DFT results

(0001) Ti6TaZn3Ga18 surface [R-3]
functional: r²SCAN
r2SCAN molecular adsorption energy of H2: -0.53 eV

Li4Co2Si3 [P-62m]
functional: r2SCAN+rVV10
enthalpy of formation: 0.0 eV per atom